DFT results

At the r2SCAN level, a regular Zr-O bond near the o-Hf0.5Zr0.5O2(100)/a-SiO2 interface (0.6 Å into the orthorhombic Hf0.5Zr0.5O2 from interface 1, total charge 0, reaction: Zr-O + H2O → Zr-OH + H-O) (remark: one path at one site in one model; a route with other bond changes is lower; not checked against measurements) shows an energy of the transition state with respect to the neutral site plus free H2O of 0.23 eV.